First-principles data

r²SCAN+rVV10//rev-vdW-DF2 run on decomposition of CCCHCCC* to CCHCC* + C2* on the (110) face of IrAl terminated by both aluminum and iridium and carrying 15.6 Al adatoms per square nanometer, in-plane cell area 1.02 nm² (remark: the same calculation in rev-vdW-DF2 missed its lab check on clean surfaces' barriers; the surface itself rearranges; an adsorbed state may be short-lived; the barrier may be too high, as the path starts above the reactants' lowest state) finished: forward activation barrier from the adsorbed reactant = 1.66 eV, activation energy of the reverse reaction from the separately adsorbed products = 1.68 eV
optB88-vdW//rev-vdW-DF2 run on reaction AlH3(N(CH3)3)* → AlH2(N(CH3)3)* + H* on Al/Sc-terminated Al3Sc(111) precovered with 5.2 I per nm², in-plane cell area 1.16 nm² (remark: the same calculation in rev-vdW-DF2 missed its lab check on clean surfaces' barriers; the layer rearranges into a higher form than its reference, and a lower one may exist) finished: forward activation barrier from the adsorbed reactant = 0.16 eV
r²SCAN+rVV10//rev-vdW-DF2 run on reaction Nb(CH₃)₃Cl₂* → Nb(CH₃)₂Cl₂* + CH₃* on Si-terminated NbSi₂(101̄2) precovered with 3.3 N(CH₃)₂ per nm², in-plane cell area 1.53 nm² (remark: the same calculation in rev-vdW-DF2 missed its lab check on clean surfaces' barriers; the layer rearranges into a higher form than its reference, and a lower one may exist; the search may have missed a lower arrangement of the layer) finished: forward activation barrier from the adsorbed reactant = 0.21 eV, apparent activation barrier, referenced to the gas-phase reactant = -0.73 eV, change in transition-state energy from the clean surface, with both energies relative to the gas = 0.78 eV
RPBE//rev-vdW-DF2 run on the reaction H2* → 2 H* on Si-terminated tetragonal WSi2(112) precovered with 7.2 F per nm², 1.24 nm² cell (remark: the surface itself rearranges; may include a further rebuilding of the surface) finished: forward activation barrier from the adsorbed reactant = 1.18 eV, activation energy of the reverse reaction from the separately adsorbed products = 1.53 eV, apparent activation barrier, referenced to the gas-phase reactant = 1.21 eV, change in transition-state energy from the clean surface, with both energies relative to the gas = 0.45 eV
RPBE//rev-vdW-DF2 run on the reaction Rh(C2H4)2(acac)* → Rh(C2H4)2* + acac* on Rh(111) precovered with 6.4 CH3 per nm², 1.57 nm² cell, acac: acetylacetonate (remark: the barrier may be too high, as the path starts above the reactants' lowest state; the saddle is mainly another motion than the bond's breaking; the reactant is unbound in this method, so this means little) finished: forward activation barrier from the adsorbed reactant = 3.82 eV
RPBE//rev-vdW-DF2 run on elementary step (CH₃)₂NNH₂* ⟶ CH₃N(CH₂)NH₂* + H* on a Ru(0001) surface precovered with 1,5-cyclooctadiene at 1.3 nm⁻², 1.59 nm² cell, cod: 1,5-cyclooctadiene finished: forward activation barrier from the adsorbed reactant = 0.74 eV
optB88-vdW//rev-vdW-DF2 run on reaction Mo(PhMe)2* → Mo(cyclo[C(CH2)CHCHCHCHCH])(PhMe)* + H* on Mo(110) precovered with 9.1 O per nm², in-plane cell area 1.75 nm² (remark: the same calculation in rev-vdW-DF2 missed its lab check on clean surfaces' barriers; includes a transfer of charge that depends on the cell, and is probably overstated; the barrier may be too high, as the path starts above the reactants' lowest state; the layer rearranges into a higher form than its reference, and a lower one may exist) finished: forward activation barrier from the adsorbed reactant = 1.54 eV
optB88-vdW//rev-vdW-DF2 run on the reaction CH3CH2CH2CH2* → CH3CH2CH2CH* + H* on Mo/Si-terminated tetragonal MoSi2(110) (remark: the same calculation in rev-vdW-DF2 missed its lab check) finished: forward activation barrier from the adsorbed reactant = 0.72 eV